MnAu2Zn, (110) thin film, approximately 9 Å thick, with Pt on the outermost Au sites | AM05 | work function φ: 4.58 eV
Ti2CAs (11-20) surface (space group R-3m, rhombohedral), film thickness 7.9 Å | BEEF-vdW | work function φ: 4.46 eV
AgCu4Zn5 (101) surface (space group P4/mmm, tetragonal), film thickness 11.2 Å | r2SCAN+SOC | work function φ: 4.40 eV
LaAg2Zn (space group R-3m), (10-10) surface, 7.9 Å film | r2SCAN+SOC | work function φ: 3.28 eV
AuSnSb (001) surface (space group Pbca, orthorhombic), film thickness 19.7 Å | rMS-RPBEl | work function φ: 4.56 eV
Ni5GeAs2, (001) thin film, thickness ≈ 11 Å, indices referred to the ordered cell, P substituted for the outermost As | HSE06 | work function φ: 5.44 eV
Sc4InSnC2 (11-20) surface (space group P-6m2, hexagonal), film thickness 8.3 Å | PBEsol | work function φ: 3.09 eV
CrPd2Au6 (space group C2/m), (001) surface, 6.1 Å film | PBEsol (remark: not the ground state) | work function φ: 5.26 eV
Ti4Al5 (space group I4/mmm), (110) surface, 12.2 Å film | HSE06 | work function φ: 4.48 eV
W2MoCrN4 (space group P-6m2), (11-20) surface, 5.6 Å film | HSE06 | work function φ: 4.42 eV
MoRh2Co (100) surface (space group I4/mmm, tetragonal), film thickness 5.6 Å | LDA | work function φ: 4.72 eV
LaRhSn (10-10) surface (space group P-62m, hexagonal), film thickness 12.8 Å | r²SCAN | work function φ: 2.66 eV
CaIrGaSn (110) surface (space group Cmc21, orthorhombic), film thickness 11.8 Å | HSEsol+SOC | work function φ: 4.52 eV
Zr2BTe (space group P63/mmc), (11-20) surface, 5.4 Å film | r²SCAN | work function φ: 3.83 eV
MnFe2CoNi2 (space group P4mm), (110) surface, 6.9 Å film | HSEsol | work function φ: 4.38 eV
Hf4CuP (101) surface (space group P4/mcc, tetragonal), film thickness 6.0 Å | PBEsol | work function φ: 3.64 eV